Simulation summary

Within r2SCAN meta-GGA, Li$_3$In$_2$ in R$\bar{3}$m is found to have an absorption of a small sphere in water (400 to 700 nm) of 11 μm²/μm³ and an absorption of a small sphere in water (700 to 1350 nm) of 8.7 μm²/μm³.

Ta$_5$RhIr$_4$ in P4/mmm was studied in r2SCAN meta-GGA, where its absorption of a small sphere in water (400 to 700 nm) equals 8.8 μm²/μm³ and its absorption of a small sphere in water (700 to 1350 nm) equals 8.2 μm²/μm³.

niobium dioxide in C2/m was studied in r2SCAN meta-GGA, where its absorption of a small sphere in water (400 to 700 nm) equals 15 μm²/μm³ and its absorption of a small sphere in water (700 to 1350 nm) equals 7.2 μm²/μm³.

Ba$_2$Sr$_2$Au$_3$ in I2$_1$3 was studied in r2SCAN meta-GGA, where its absorption of a small sphere in water (400 to 700 nm) equals 60 μm²/μm³ and its absorption of a small sphere in water (700 to 1350 nm) equals 5.7 μm²/μm³.

Within r2SCAN meta-GGA, Ta$_6$NiRu$_5$ in Immm is found to have an absorption of a small sphere in water (400 to 700 nm) of 9.5 μm²/μm³ and an absorption of a small sphere in water (700 to 1350 nm) of 5.4 μm²/μm³.

Within r2SCAN meta-GGA, Ni6CuZn5 in Immm is found to have an absorption of a small sphere in water (400 to 700 nm) of 24 μm²/μm³ and an absorption of a small sphere in water (700 to 1350 nm) of 5.0 μm²/μm³.

Within r2SCAN meta-GGA, CaAu$_2$Ge in Cmcm is found to have an absorption of a small sphere in water (400 to 700 nm) of 13 μm²/μm³ and an absorption of a small sphere in water (700 to 1350 nm) of 6.3 μm²/μm³.

Within r2SCAN meta-GGA, Ti$_3$VGa$_2$ in P$\bar{3}$m1 is found to have an absorption of a small sphere in water (400 to 700 nm) of 11 μm²/μm³ and an absorption of a small sphere in water (700 to 1350 nm) of 3.6 μm²/μm³.

Cu$_4$Au$_3$Al$_2$ in P$\bar{1}$ was studied in r2SCAN meta-GGA, where its absorption of a small sphere in water (400 to 700 nm) equals 22 μm²/μm³ and its absorption of a small sphere in water (700 to 1350 nm) equals 2.6 μm²/μm³.

Ta$_2$MoSi$_6$ in C222 was studied in r2SCAN meta-GGA, where its absorption of a small sphere in water (400 to 700 nm) equals 6.5 μm²/μm³ and its absorption of a small sphere in water (700 to 1350 nm) equals 3.0 μm²/μm³.

Within r2SCAN meta-GGA, ScNbRh$_6$ in P$\bar{6}$m2 is found to have an absorption of a small sphere in water (400 to 700 nm) of 7.6 μm²/μm³ and an absorption of a small sphere in water (700 to 1350 nm) of 3.8 μm²/μm³.

BaAg7Al5 in Imm2 was studied in r2SCAN meta-GGA, where its absorption of a small sphere in water (400 to 700 nm) equals 16 μm²/μm³ and its absorption of a small sphere in water (700 to 1350 nm) equals 3.7 μm²/μm³.

Zr$_2$Co in Pnma was studied in r2SCAN meta-GGA, where its absorption of a small sphere in water (400 to 700 nm) equals 9.8 μm²/μm³ and its absorption of a small sphere in water (700 to 1350 nm) equals 4.3 μm²/μm³.

Hf$_3$Se$_2$ in I4/mmm was studied in r²SCAN+rVV10, where its absorption of a small sphere in water (400 to 700 nm) equals 13 μm²/μm³ and its absorption of a small sphere in water (700 to 1350 nm) equals 6.2 μm²/μm³.

Within r2SCAN meta-GGA, Co2MnIn in P4/mmm is found to have an absorption of a small sphere in water (400 to 700 nm) of 11 μm²/μm³ and an absorption of a small sphere in water (700 to 1350 nm) of 5.9 μm²/μm³.

VMo4 in C2/m was studied in r2SCAN meta-GGA, where its absorption of a small sphere in water (400 to 700 nm) equals 9.5 μm²/μm³ and its absorption of a small sphere in water (700 to 1350 nm) equals 3.7 μm²/μm³.